Q: What does rev-vdW-DF2 give for monoclinic MgGeO$_{3}$ (P2$_{1}$/m)?
A: The smallest separation between any magnesium atom and another atom is 1.978 angstrom.